otherwise clean Ge(001)-2×1, reaction H* + H* → H2(g) (recombinative desorption) at neighbouring atoms of two dimers in one row (Ge-H and Si-H), 2.56 nm² cell by r²SCAN+rVV10 → zero-point energy correction to the activation energy -0.11 eV, zero-point energy correction to the reaction energy to the separated products -0.14 eV
isolated Ir atom on substrate-free 1T-PtS2 single layer with a cross-layer S vacancy pair on nearest-neighbour top and bottom sites by RPBE on r²SCAN+rVV10 geometries (remark: the same calculation in r2SCAN+rVV10 missed its lab check; the empty opening is metastable) → transition-state energy relative to the isolated atom, for passage through the sheet -2.80 eV, energy relative to an adatom on the pristine sheet at the transition state for passing through 0.09 eV
substitutional Al on the Ni site at the Σ3 (112)[1-10] symmetric tilt grain boundary of CsCl-type NiAl, one antisite atom per 0.80 nm², at an Ni site 2.4 Å from the boundary plane by DFT-r2SCAN (remark: not checked against measurements) → E_seg relative to a substitutional site in bulk NiAl (negative if bound) 0.08 eV
InGaZnO4 (amorphous, quench rate = 270 K/ps), O atom (bonded to 1 In, 1 Ga and 1 Zn; to 2 In, 1 Ga and 1 Zn without the defect; 2.32 Å from the defect) at interstitial H (charge -1; as a hydroxyl; nearest metals Zn at 2.5 Å, In at 2.5 Å, In at 2.7 Å, Zn at 2.7 Å and Zn at 2.8 Å) by DFT-r2SCAN (remark: not checked against measurements; a learned potential made the glass; the structure isn't a minimum in HSE06; it may ionize in a larger cell; metals trap two of the electrons, and in HSE06 such forms are almost never as stable as charge +1; includes a lasting rearrangement of the glass; without the cell's charged background, about 0.2 eV higher per unit of positive charge; with the core hole its sign may differ) → initial-state O 1s core-level shift (CLS) from the mean O binding energy in the defect-free film -0.15 eV, initial-state O 1s core-level shift (CLS) from the same atom's binding energy in the pristine structure -0.14 eV
F-covered Si(100)-p(2×1) with all dimers doubly occupied (one F per dimer Si), surface Si atom (bonded to 2 Si, and to C and Ga of the adsorbate; 1.2 Å below the adsorbate-free surface's top heavy atom) beside reacted GaMe3 (split into C2H6Ga (on Si) and CH3 (on Si)), adsorbed at an areal density of 0.85/nm² by PBEsol ΔSCF on r²SCAN+rVV10 geometries (remark: its lab check passed, but had no case like this; other products may be lower) → Si 2p3/2 binding energy (referenced to the vacuum level of the adsorbate-free surface, calibrated to one measured line) 105.30 eV, Si 2p3/2 binding energy shift relative to the substrate peak -0.34 eV
amorphous InGaZnO_x (In/Ga/Zn molar ratio 4/2/3), Zn atom (bonded to 4 O at 1.91 to 2.00 Å) (the lower in coupling of 2 such), melt-quench model no. 3, without defects by DFT-r2SCAN (remark: such values missed their lab check; a learned potential made the glass; the sign means little, as η is near 1) → ⁶⁷Zn NQCC (C_Q) 13.1 MHz, electric field gradient asymmetry parameter 0.94
hydroxylated monoclinic HfO2(001), with 7.6 bridging OH per nm², after adsorbing 5.7 HCl per nm², 1.05 nm² cell by r²SCAN+rVV10 (remark: a rebuilt layer, which a real surface needn't reach; from a provisional projection) → mean ICOHP for H-O pairs where the added H binds to 1 O -8.96 eV, average H–O ICOBI of added H atoms coordinated to 1 O 0.73
O vacancy occupied by two H in amorphous In-Ga oxide with In:Ga = 2:1, EF = E_CBM, μ referenced to ½O2 and ½H2 by DFT-r2SCAN (remark: a learned potential made the glass; not checked against measurements) → standard deviation of the formation energy over sites, charge state +2 0.39 eV, standard deviation of the formation energy over sites, charge state 0 0.14 eV